Simulation summary

With r²SCAN with HSE06 band edges, we obtain for P vacancy in BaAu2P4 (space group Fddd) (in the growth that favours it most) a formation energy E$_{f}$ of the defect with charge +1 for a Fermi level at the top of the valence band of 1.21 eV, a formation energy E$_{f}$ of the defect with charge 0 for a Fermi level at the top of the valence band of 1.51 eV and a formation energy E$_{f}$ of the defect with charge -1 for a Fermi level at the top of the valence band of 1.85 eV.
Calculations on a neutral vacant O site in gadolinium titanate pyrochlore (site 48f at 0.42 0.12 0.12, O-rich) with r2SCAN yield an E$_{form}$ of 5.78 eV.